Simulation summary

2H-CdI2, isolated sheet, 4 ML | DFT (LDA) | VBM depth below vacuum: 6.3 eV
RhPb2 (101) (I4/mcm), film thickness 11.0 Å | DFT-PBEsol | DOS within ~0.2 eV of EF: 0.632 states/eV per atom
Mg4HfTiO8 (P2221), neutral V(O) (site 2 of 4), 28-atom host supercell | DFT-r2SCAN | calculated largest gap near EF: 2.763 eV | calculated energy gap between occupied and unoccupied states: 0.986 eV
KRbSn2O3 (R-3m), neutral V(K), relative to the pure elements, supercell of 28 atoms | PBEsol+D3 (remark: doubtful: it includes the strain energy of another functional's geometry) | formation energy: 3.2 eV
Zr2IrAuSn2 (11-20) (R3m), film thickness 4.5 Å | DFT-PBEsol | VBM depth below vacuum: 4.2 eV
MgZnTe2 (11-20) (P3m1), film thickness 6.6 Å | DFT-PBEsol | γ_surf: 0.3 J m⁻²
ZrTiCoSi2 (100) (I-4m2), film thickness 7.6 Å | DFT-r2SCAN (remark: doubtful: it includes the strain energy of another functional's geometry) | γ_surf: 2.0 J m⁻²
CoPd (Pmmm), (110) surface, 6.4 Å film | DFT-PBEsol | net spin moment: 1.1 μB/atom